compound & symmetry & system & theory & result \\
\hline
Cd₆SSe₆Sn₂Te & Imm2 & in the unit cell of Sn₂Ge₆Se₆TeS & r2SCAN & density of states within about 0.4 eV of the Fermi level 0.131 states/eV per atom \\
PtRuTiZn & I-4m2 & in the unit cell of TiCoPtZn & HSEsol & density of states within about 0.4 eV of the Fermi level 0.095 states/eV per atom \\
FeMnNi₉Pt & P4mm & - & LDA (VWN) & density of states within about 0.4 eV of the Fermi level 1.285 states/eV per atom; spin polarisation near the Fermi level -21.33 %; largest spin moment on one atom 2.981 μB \\
C₆HfTa₆V₂ & Immm & (010) plane strained biaxially by -3.6%, remaining dimensions unchanged & PBEsol & density of states within about 0.4 eV of the Fermi level 0.439 states/eV per atom; energy relative to the unstrained cell 69.25 meV/atom; mean in-plane stress, positive in tension -27.22 GPa \\
NaCl-type molybdenum mononitride & - & - & WC & density of states within about 0.4 eV of the Fermi level 0.817 states/eV per atom \\
Fe₃PdPt₂ & Imma & FM & BEEF-vdW & density of states within about 0.4 eV of the Fermi level 0.761 states/eV per atom; spin polarisation near the Fermi level -52.25 %; largest spin moment on one atom 2.962 μB \\
Ag₂Si₂U & I4/mmm & - & LDA & density of states within about 0.4 eV of the Fermi level 1.518 states/eV per atom; largest spin moment on one atom 2.091 μB \\
IrNi3Cu6Al2 & P3m1 & - & LDA & density of states within about 0.4 eV of the Fermi level 0.541 states/eV per atom \\